Zr5Te4 on 6H-SiC(0001)
functional: r²SCAN
γ_int: 1.76 J m⁻²

Mg contact on AlSb (110)
functional: r2SCAN with HSE06 band edges
remark: this method failed a lab check: a barrier's change between two contacts on one III–V crystal; this method failed a lab check: a barrier's change between two nitrides or other such compounds on Si or Ge
electron injection barrier: 0.82 eV
hole injection barrier: 0.75 eV

Zr3Cu4Si2 on GaN(000-1)
functional: r²SCAN
γ_int: -0.28 J m⁻²

F-43m CdS(100) on P-4m2 AlGaAs2(001) [zincblende (100)], fit 4
functional: r2SCAN+rVV10
remark: not checked against measurements
valence band step from AlGaAs2 to CdS: -0.94 eV
conduction band step from AlGaAs2 to CdS: -0.80 eV